| crystal | symmetry | system | functional | remark | ionization potential [eV] |
|---|---|---|---|---|---|
| WSTe | Pm, #6 | atomically thin sheet, 1L nanosheet | r²SCAN+D3(BJ) | - | 5.11 |
| YAsS(010) surface | Pnma, #62 | 3.8 Å thick film | DFT-r2SCAN | - | 5.32 |
| SnZnSSe | P3m1 | sheet, 3 layers | r²SCAN+rVV10 | doubtful | 4.83 |
| Mg2PbS3 | - | slab cut parallel to the (11-20) plane, approximately 8 Å thick, indexed in the ordered unit cell, with Zn on the outermost Pb sites | optB86b-vdW | - | 5.87 |
| Mg2Cd2S3Te(11-20) surface | P3m1, #156 | 6.3 Å thick film | DFT-HSE06 | - | 6.04 |
| UCdO4 | Cmmm | (010) surface, 14.1 Å film | DFT-PBEsol | - | 6.81 |
| LaBiO3 | R-3 | (10-11) surface, 10.2 Å film | vdW-DF-cx | - | 5.29 |
| SiBiTe3 | - | sheet | MS0 | - | 5.48 |
| KTlI2(11-20) surface | R-3m, #166 | 9.8 Å thick film | DFT-PBEsol | - | 5.21 |
| Rb3CrH6(110) surface | Fm-3m, #225 | 9.3 Å thick film | HISS | - | 5.42 |
| Cd4HgSe2Te3(010) surface | R3m, #160 | 4.5 Å thick film | r²SCAN+D3(BJ) | - | 5.65 |
| Cs2GeI4(100) surface | I4/mmm, #139 | 14.5 Å thick film | DFT-r2SCAN | - | 4.88 |
| Cd3Se2Te(010) surface | Imm2, #44 | 19.8 Å thick film | DFT (LDA) | - | 5.57 |
| Cr2TeO6 | P42/mnm | (001) surface, 9.1 Å film | DFT-r2SCAN | - | 7.19 |
| NaHgSe | C2/m | (010) surface, 5.4 Å film | HSE12 | - | 5.47 |
| ilmenite-type ZnSiO3(11-20) surface | - | 9.5 Å thick film | DFT (LDA) | - | 7.45 |
| ScCuO2 | - | slab cut parallel to the (11-20) plane, ca. 10 Å thick, outermost scandium exchanged for aluminum | HSEsol | - | 6.05 |
| Cd2OTe(110) surface | I-42d, #122 | 4.1 Å thick film | r²SCAN+rVV10 | - | 5.92 |
| Cs2CuBrCl6(100) surface | I4/mmm, #139 | 15.0 Å thick film | DFT-PBEsol | - | 6.63 |
| CaAgF4 | I41/a | (110) surface, 8.1 Å film | DFT-r2SCAN | - | 7.74 |
| LaSeCl(100) surface | Pnma, #62 | 11.3 Å thick film | HISS | - | 6.59 |
| Li2HfCl6 | - | sheet | rMS-RPBEl | - | 8.22 |
| IrAsTe | P21/c | (100) surface, 12.4 Å film | DFT-HSE06 | - | 5.13 |
| BeZn2Te3(100) surface | Imm2, #44 | 8.4 Å thick film | PBEsol+D3 | - | 5.29 |